| Formula | Symmetry | System | Method | Remark | Result |
|---|---|---|---|---|---|
| Na2HgPb | Cmcm | r2SCAN structure, axes c < b < a | r2SCAN+SOC + Boltzmann transport with a constant mean free path | the same calculation in r2SCAN missed its lab check; a component's sign depends on the scattering that is assumed; so anisotropic that a polycrystal's value can lie far from the mean | ordinary Hall coefficient R0 at 295 K in a weak field parallel to a (negative for electron-like carriers) 21.5 ×10⁻¹⁰ m³/C; normal Hall coefficient at 295 K (low field along b, negative for n-type conduction) 45.3 ×10⁻¹⁰ m³/C; ordinary weak-field Hall coefficient at 295 K with the field along the c axis (negative for electron-like carriers) 124 ×10⁻¹⁰ m³/C; direction-averaged ordinary low-field Hall coefficient RH at 295 K (negative for electrons) 63.7 ×10⁻¹⁰ m³/C |
| NiAs-type PtSb | #194 | - | PBEsol + Boltzmann transport with electron-phonon scattering | the same calculation in r2SCAN missed its lab check on Hall coefficients for a constant mean free path | ordinary Hall coefficient R0 at 295 K in a weak field parallel to a (negative for electron-like carriers) -0.782 ×10⁻¹⁰ m³/C; ordinary weak-field Hall coefficient at 295 K with the field along the c axis (negative for electron-like carriers) -1.39 ×10⁻¹⁰ m³/C; direction-averaged ordinary low-field Hall coefficient RH at 295 K (negative for electrons) -0.985 ×10⁻¹⁰ m³/C; lattice-scattering-limited Hall mobility at 295 K based on averages over directions 6.0 cm2/V·s |
| CaPd2P2 | #139 | r2SCAN-relaxed structure | r2SCAN+SOC + Boltzmann transport with a constant relaxation time | the same calculation in r2SCAN missed its lab check on Hall coefficients for a constant mean free path; the mean Hall coefficient's sign depends on the scattering that is assumed | ordinary Hall coefficient R0 at 295 K in a weak field parallel to a (negative for electron-like carriers) -0.750 ×10⁻¹⁰ m³/C; ordinary weak-field Hall coefficient at 295 K with the field along the c axis (negative for electron-like carriers) 0.682 ×10⁻¹⁰ m³/C; direction-averaged ordinary low-field Hall coefficient RH at 295 K (negative for electrons) -0.273 ×10⁻¹⁰ m³/C |
| YPt2Sn | #194 | r2SCAN-relaxed structure | r2SCAN + Boltzmann transport with a constant mean free path | this method missed its lab check; so anisotropic that a polycrystal's value can lie far from the mean | ordinary Hall coefficient R0 at 295 K in a weak field parallel to a (negative for electron-like carriers) 2.36 ×10⁻¹⁰ m³/C; ordinary weak-field Hall coefficient at 295 K with the field along the c axis (negative for electron-like carriers) 4.58 ×10⁻¹⁰ m³/C; direction-averaged ordinary low-field Hall coefficient RH at 295 K (negative for electrons) 3.10 ×10⁻¹⁰ m³/C |
| HfVP | Pnma | r2SCAN structure, axes b < a < c | PBEsol + Boltzmann transport with a constant relaxation time | the same calculation in r2SCAN missed its lab check on Hall coefficients for a constant mean free path; a component's sign depends on the scattering that is assumed | ordinary Hall coefficient R0 at 295 K in a weak field parallel to a (negative for electron-like carriers) -0.418 ×10⁻¹⁰ m³/C; normal Hall coefficient at 295 K (low field along b, negative for n-type conduction) -1.70 ×10⁻¹⁰ m³/C; ordinary weak-field Hall coefficient at 295 K with the field along the c axis (negative for electron-like carriers) -5.78 ×10⁻¹⁰ m³/C; direction-averaged ordinary low-field Hall coefficient RH at 295 K (negative for electrons) -2.63 ×10⁻¹⁰ m³/C |
| D019 MgCd3 | - | r2SCAN-relaxed structure | r2SCAN+SOC + Boltzmann transport with a constant mean free path | the same calculation in r2SCAN missed its lab check | ordinary Hall coefficient R0 at 295 K in a weak field parallel to a (negative for electron-like carriers) 1.49 ×10⁻¹⁰ m³/C; ordinary weak-field Hall coefficient at 295 K with the field along the c axis (negative for electron-like carriers) 0.774 ×10⁻¹⁰ m³/C; direction-averaged ordinary low-field Hall coefficient RH at 295 K (negative for electrons) 1.25 ×10⁻¹⁰ m³/C |
| beta-IrSn4 | - | r2SCAN-relaxed structure | r2SCAN+SOC + Boltzmann transport with a constant relaxation time | the same calculation in r2SCAN missed its lab check on Hall coefficients for a constant mean free path | ordinary Hall coefficient R0 at 295 K in a weak field parallel to a (negative for electron-like carriers) 3.25 ×10⁻¹⁰ m³/C; ordinary weak-field Hall coefficient at 295 K with the field along the c axis (negative for electron-like carriers) 6.34 ×10⁻¹⁰ m³/C; direction-averaged ordinary low-field Hall coefficient RH at 295 K (negative for electrons) 4.28 ×10⁻¹⁰ m³/C |
| TaReSi | #189 | r2SCAN-relaxed structure | PBEsol + Boltzmann transport with a constant mean free path | the same calculation in r2SCAN missed its lab check; the mean Hall coefficient's sign depends on the scattering that is assumed; may not be converged | ordinary Hall coefficient R0 at 295 K in a weak field parallel to a (negative for electron-like carriers) 1.65 ×10⁻¹⁰ m³/C; ordinary weak-field Hall coefficient at 295 K with the field along the c axis (negative for electron-like carriers) -0.079 ×10⁻¹⁰ m³/C; direction-averaged ordinary low-field Hall coefficient RH at 295 K (negative for electrons) 1.07 ×10⁻¹⁰ m³/C |
| Td-NbIrTe4 | #31 | r2SCAN-relaxed structure, a < b < c | HSE06 + Boltzmann transport with a constant relaxation time | the same calculation in r2SCAN missed its lab check on Hall coefficients for a constant mean free path; without dispersion, so weakly bound layers or chains may lie too far apart; its Fermi surface is small, so slight doping could change this greatly; this method found a gap on its coarse mesh, which may be false; so anisotropic that a polycrystal's value can lie far from the mean | ordinary Hall coefficient R0 at 295 K in a weak field parallel to a (negative for electron-like carriers) 898 ×10⁻¹⁰ m³/C; normal Hall coefficient at 295 K (low field along b, negative for n-type conduction) 331 ×10⁻¹⁰ m³/C; ordinary weak-field Hall coefficient at 295 K with the field along the c axis (negative for electron-like carriers) -175 ×10⁻¹⁰ m³/C; direction-averaged ordinary low-field Hall coefficient RH at 295 K (negative for electrons) 352 ×10⁻¹⁰ m³/C |
| YMoC2 | #62 | structure optimized with r2SCAN, axes chosen so that c > a > b | r2SCAN + Boltzmann transport with a constant mean free path | this method missed its lab check; the mean Hall coefficient's sign depends on the scattering that is assumed; the bands' parts of the mean Hall coefficient nearly cancel, so unequal scattering could change even its sign | ordinary Hall coefficient R0 at 295 K in a weak field parallel to a (negative for electron-like carriers) 1.34 ×10⁻¹⁰ m³/C; normal Hall coefficient at 295 K (low field along b, negative for n-type conduction) -6.22 ×10⁻¹⁰ m³/C; ordinary weak-field Hall coefficient at 295 K with the field along the c axis (negative for electron-like carriers) 4.45 ×10⁻¹⁰ m³/C; direction-averaged ordinary low-field Hall coefficient RH at 295 K (negative for electrons) -0.145 ×10⁻¹⁰ m³/C |
| In | I4/mmm | r2SCAN structure | LAK + Boltzmann transport with a constant mean free path | the same calculation in r2SCAN missed its lab check; the mean Hall coefficient's sign depends on the scattering that is assumed | ordinary Hall coefficient R0 at 295 K in a weak field parallel to a (negative for electron-like carriers) -0.320 ×10⁻¹⁰ m³/C; ordinary weak-field Hall coefficient at 295 K with the field along the c axis (negative for electron-like carriers) 0.913 ×10⁻¹⁰ m³/C; direction-averaged ordinary low-field Hall coefficient RH at 295 K (negative for electrons) 0.091 ×10⁻¹⁰ m³/C |
| CoIn3 | #136 | r2SCAN-relaxed structure | PBEsol + Boltzmann transport with a constant relaxation time | the same calculation in r2SCAN missed its lab check on Hall coefficients for a constant mean free path; the mean Hall coefficient's sign depends on the scattering that is assumed | ordinary Hall coefficient R0 at 295 K in a weak field parallel to a (negative for electron-like carriers) 0.805 ×10⁻¹⁰ m³/C; ordinary weak-field Hall coefficient at 295 K with the field along the c axis (negative for electron-like carriers) -14.8 ×10⁻¹⁰ m³/C; direction-averaged ordinary low-field Hall coefficient RH at 295 K (negative for electrons) -4.39 ×10⁻¹⁰ m³/C |
| cubic Laves phase Al2La | - | r2SCAN-relaxed structure | r2SCAN + Boltzmann transport with a constant relaxation time | this method missed its lab check on Hall coefficients for a constant mean free path | ordinary RH (295 K, B → 0) 3.35 ×10⁻¹⁰ m³/C |
| H-phase Ti2CS | - | r2SCAN-relaxed structure | PBEsol + Boltzmann transport with a constant relaxation time | the same calculation in r2SCAN missed its lab check on Hall coefficients for a constant mean free path | ordinary Hall coefficient R0 at 295 K in a weak field parallel to a (negative for electron-like carriers) -20.5 ×10⁻¹⁰ m³/C; ordinary weak-field Hall coefficient at 295 K with the field along the c axis (negative for electron-like carriers) -12.7 ×10⁻¹⁰ m³/C; direction-averaged ordinary low-field Hall coefficient RH at 295 K (negative for electrons) -17.9 ×10⁻¹⁰ m³/C |
| L21 Rh2CuSn | - | - | RPBE + Boltzmann transport with electron-phonon scattering | the same calculation in r2SCAN missed its lab check on Hall coefficients for a constant mean free path | ordinary RH (295 K, B → 0) 3.33 ×10⁻¹⁰ m³/C; phonon-limited Hall mobility μH at 295 K 61 cm2/V·s |
| BaPd2Sb2 | #139 | r2SCAN-relaxed structure | PBEsol + Boltzmann transport with a constant relaxation time | the same calculation in r2SCAN missed its lab check on Hall coefficients for a constant mean free path; without dispersion, so weakly bound layers or chains may lie too far apart | ordinary Hall coefficient R0 at 295 K in a weak field parallel to a (negative for electron-like carriers) 2.63 ×10⁻¹⁰ m³/C; ordinary weak-field Hall coefficient at 295 K with the field along the c axis (negative for electron-like carriers) -0.996 ×10⁻¹⁰ m³/C; direction-averaged ordinary low-field Hall coefficient RH at 295 K (negative for electrons) 1.42 ×10⁻¹⁰ m³/C |
| Re3As7 | #229 | r2SCAN-relaxed structure | r2SCAN+SOC + Boltzmann transport with a constant mean free path | the same calculation in r2SCAN missed its lab check; the mean Hall coefficient's sign depends on the scattering that is assumed | ordinary RH (295 K, B → 0) -7.03 ×10⁻¹⁰ m³/C |
| Li2Pd | #191 | r2SCAN-relaxed structure | HSE06 + Boltzmann transport with a constant mean free path | the same calculation in r2SCAN missed its lab check; the lattice has imaginary phonons at 295 K in one or more functionals; so anisotropic that a polycrystal's value can lie far from the mean | ordinary Hall coefficient R0 at 295 K in a weak field parallel to a (negative for electron-like carriers) -1.62 ×10⁻¹⁰ m³/C; ordinary weak-field Hall coefficient at 295 K with the field along the c axis (negative for electron-like carriers) -3.04 ×10⁻¹⁰ m³/C; direction-averaged ordinary low-field Hall coefficient RH at 295 K (negative for electrons) -2.10 ×10⁻¹⁰ m³/C |
| YRh2B2C | #139 | r2SCAN-relaxed structure | LAK + Boltzmann transport with a constant mean free path | the same calculation in r2SCAN missed its lab check | ordinary Hall coefficient R0 at 295 K in a weak field parallel to a (negative for electron-like carriers) 2.31 ×10⁻¹⁰ m³/C; ordinary weak-field Hall coefficient at 295 K with the field along the c axis (negative for electron-like carriers) 3.25 ×10⁻¹⁰ m³/C; direction-averaged ordinary low-field Hall coefficient RH at 295 K (negative for electrons) 2.63 ×10⁻¹⁰ m³/C |
| YRuGa3 | #221 | r2SCAN-relaxed structure | LAK + Boltzmann transport with a constant mean free path | the same calculation in r2SCAN missed its lab check; the mean Hall coefficient's sign depends on the scattering that is assumed | ordinary RH (295 K, B → 0) 0.758 ×10⁻¹⁰ m³/C |
| LaMg4Cu | #189 | r2SCAN-relaxed structure | r2SCAN+SOC + Boltzmann transport with a constant mean free path | the same calculation in r2SCAN missed its lab check; so anisotropic that a polycrystal's value can lie far from the mean | ordinary Hall coefficient R0 at 295 K in a weak field parallel to a (negative for electron-like carriers) 1.54 ×10⁻¹⁰ m³/C; ordinary weak-field Hall coefficient at 295 K with the field along the c axis (negative for electron-like carriers) 8.33 ×10⁻¹⁰ m³/C; direction-averaged ordinary low-field Hall coefficient RH at 295 K (negative for electrons) 3.80 ×10⁻¹⁰ m³/C |
| SnTa3S6 | #193 | r2SCAN-relaxed structure | LAK + Boltzmann transport with a constant relaxation time | the same calculation in r2SCAN missed its lab check on Hall coefficients for a constant mean free path; so anisotropic that a polycrystal's value can lie far from the mean | ordinary Hall coefficient R0 at 295 K in a weak field parallel to a (negative for electron-like carriers) 6.21 ×10⁻¹⁰ m³/C; ordinary weak-field Hall coefficient at 295 K with the field along the c axis (negative for electron-like carriers) 14.4 ×10⁻¹⁰ m³/C; direction-averaged ordinary low-field Hall coefficient RH at 295 K (negative for electrons) 8.95 ×10⁻¹⁰ m³/C |
| bcc Na | - | r2SCAN-relaxed structure | r2SCAN + Boltzmann transport with a constant relaxation time | this method missed its lab check on Hall coefficients for a constant mean free path | ordinary RH (295 K, B → 0) -2.35 ×10⁻¹⁰ m³/C |
| SrPtSn | #62 | structure optimized with r2SCAN, axes chosen so that c > a > b | r2SCAN + Boltzmann transport with a constant mean free path | this method missed its lab check; the mean Hall coefficient's sign depends on the scattering that is assumed; the bands' parts of the mean Hall coefficient nearly cancel, so unequal scattering could change even its sign | ordinary Hall coefficient R0 at 295 K in a weak field parallel to a (negative for electron-like carriers) 2.14 ×10⁻¹⁰ m³/C; normal Hall coefficient at 295 K (low field along b, negative for n-type conduction) -1.89 ×10⁻¹⁰ m³/C; ordinary weak-field Hall coefficient at 295 K with the field along the c axis (negative for electron-like carriers) -0.607 ×10⁻¹⁰ m³/C; direction-averaged ordinary low-field Hall coefficient RH at 295 K (negative for electrons) -0.118 ×10⁻¹⁰ m³/C |